Compound, Space group, System, Method, Remark, Minimum distance from Ca to its nearest neighbors [Å], Longest Ca bond length in the first coordination shell [Å]
tetragonal Ca1 Cu4 O4 Sr1, I-4m2, +4.5% shear strain between [100] and [001], hybrid DFT (HSE06), "doubtful: the cells may differ in a second way, such as a distortion that only some of them made, so their differences needn't come from the stated change", 2.290, 2.303